Calculated properties

Calculations on the PdSe2(001)/Ge(100) interface with r²SCAN+rVV10 with HSE06 band edges yield a valence band offset ΔE_v (positive if lower in the substrate) of -0.53 eV and a conduction band offset ΔE_c (positive if lower in the substrate) of -0.60 eV.
Calculations on FeMn2 in Cmcm with r²SCAN+SOC yield a MAE per unit volume of 1.06 MJ/m³, a magnetocrystalline energy of 0.089 meV per magnetic atom, a magnetic anisotropy field H_K of 3.8 T, a hardness parameter κ of 1.64 and a BH_max limit of 99 kJ/m³.
Calculations on the YGe3(010)/ZnSb(100) interface with r²SCAN+rVV10 with HSE06 band edges (remark: this method failed a lab check: a barrier's change between two metals on one substrate) yield a Schottky barrier to the conduction band of 0.63 eV and a Schottky barrier to the valence band of -0.05 eV.
With r²SCAN, we obtain for the 197Au Mössbauer effect in Ga4AuPtY2 in Amm2 a Mössbauer quadrupole splitting of gold of 0.97 mm/s, a V_zz(Au) of 8.93 ×10²¹ V/m² and a η of the EFG at Au of 0.42.
With r²SCAN+rVV10, we obtain for IrNiSe4 in P2/m a V_zz(Ir) of 10.1 ×10²¹ V/m², a η of the EFG at Ir of 0.75, a magnitude of C_Q(Ir) of 198 MHz and a highest pure quadrupole resonance frequency of iridium of 108 MHz.
Calculations on CoCr in Pm-3m with r²SCAN yield a calculated band gap of 0.00 eV.
With r²SCAN+rVV10 with HSE06 band edges, we obtain for a Gd substitutional on Pd (Gd_Pd) in PdGeSeS2 in C2/m (at the chemical potential limit most favorable to the defect) a formation energy at the VBM for charge state +1 of 0.53 eV, a formation energy at the VBM for charge state 0 of 2.17 eV and a formation energy at the VBM for charge state -1 of 4.08 eV.
With HSE, we obtain for a Cr substitutional on Al (Cr_Al) in a-Al–Hf–O (25 at.% Al, 12.5 at.% Hf and 62.5 at.% O) (remark: this method failed its lab check; a learned potential made the glass) a site-to-site spread (1σ) of the (+3/+2) transition level above the valence band maximum of 0.38 eV and a site-to-site spread (1σ) of the (+3/+1) transition level above the valence band maximum of 0.27 eV.
With r²SCAN+SOC, we obtain for MgVBO4 in Cmcm a MAE per unit volume of 0.066 MJ/m³ and a magnetocrystalline energy of 0.026 meV per magnetic atom.
With r²SCAN, we obtain for amorphous W63Zr29N8 (remark: a learned potential made the glass; the density missed its lab check) a Young's modulus of 138.021 GPa, a mean coordination by solid-angle shells of 12.073 and a mean bond length by solid-angle shells of 2.936 Å.
Calculations on InFe2Zr2 in Cmmm with r²SCAN+SOC yield a Zr orbital moment for magnetization along the c axis of -0.013 μ_B, a Fe orbital moment for magnetization along the c axis of 0.053 μ_B, an orbital moment per Zr atom (M ∥ a) of -0.015 μ_B and an orbital moment per Fe atom (M ∥ a) of 0.049 μ_B.
Calculations on hexagonal antiperovskite Ba3NaN with r²SCAN+rVV10 yield a total magnetic moment per atom of 0.00 μB per atom.
With r²SCAN with HSE06 band edges, we obtain for a vacancy on the O sublattice (V_O) in silver permanganate (AgMnO4) in P21/c (4e site (0.2, 0.65, 0.09)) a number of unpaired electrons per defect of charge 0 of 2.
Calculations on the ZnSnSb2(101)/AgGaTe2(101) interface, fit 2 with HSE (remark: this method missed its lab check) yield a valence band offset ΔE_v (positive if lower in the substrate) of 0.43 eV and a conduction band offset ΔE_c (positive if lower in the substrate) of -0.27 eV.
With r²SCAN, we obtain for the 193Ir Mössbauer effect in In4CuIrSc2 in Amm2 a Mössbauer quadrupole splitting of iridium of 1.99 mm/s, a V_zz(Ir) of 12.5 ×10²¹ V/m² and a η of the EFG at Ir of 0.44.
Calculations on a neutral vacancy on the Al sublattice (V_Al) in Al3Fe4B2 in P4/mmm (aluminum-rich growth conditions, 4o position at (0.16, 0.5, 0.5)) with r²SCAN yield a formation energy before geometry optimization of 3.23 eV.
With r²SCAN, we obtain for epsilon-vanadyl phosphate in Cc a √⟨u_a²⟩ of V at 298 K of 0.070 angstrom, a root-mean-square displacement of vanadium atoms along b at 298 K of 0.078 angstrom, a V c-axis RMS displacement at 298 K of 0.072 angstrom, a √⟨u_a²⟩ of P at 298 K of 0.066 angstrom, a root-mean-square displacement of phosphorus atoms along b at 298 K of 0.069 angstrom and a P c-axis RMS displacement at 298 K of 0.067 angstrom.
With r²SCAN with HSE06 band edges, we obtain for an Al substitutional on Ti (Al_Ti) in TiMg3SrN4 in I41/a (at the chemical potential limit most favorable to the defect) (remark: further charges may be stable) a defect formation energy with E_F halfway between the VBM and CBM of 0.13 eV.
Calculations on free holes in hexagonal strontium nickelate in P63/mmc with HSE06+SOC yield a thermoelectric power at 600 K and a carrier density of 1e+18 cm⁻³ of 830 uV/K, a thermoelectric power at 600 K and a carrier density of 1e+19 cm⁻³ of 632 uV/K, a thermoelectric power at 600 K and a carrier density of 1e+20 cm⁻³ of 435 uV/K and a thermoelectric power at 600 K and a carrier density of 1e+21 cm⁻³ of 245 uV/K.
Calculations on the 197Au Mössbauer effect in AuCoZr2 in Amm2 with r²SCAN yield a Mössbauer quadrupole splitting of gold of 3.86 mm/s, a V_zz(Au) of 36.3 ×10²¹ V/m² and a η of the EFG at Au of 0.09.
With r²SCAN, we obtain for TiScP in P4/nmm a spin-wave exchange stiffness D of 353 meV Å² and an exchange stiffness of 1.3 pJ/m.
With r²SCAN+rVV10, we obtain for AgTeSe in R3m a T_lum (film thickness 10 nm) of 60 %.
Calculations on a K substitutional on Ba (K_Ba) in Ga2Ba4O7 in P21/c (Wyckoff 4e, fractional coordinates (0.25, 0.55, 0.79), defect formation energy minimized over allowed chemical potentials) with r²SCAN with HSE06 band edges yield a formation energy at the VBM for charge state 0 of 1.15 eV.
Calculations on IrCo2Zr3 in Cmmm with r²SCAN+SOC yield an Ir orbital moment for magnetization along the c axis of 0.022 μ_B and an orbital moment per Ir atom (M ∥ a) of 0.020 μ_B.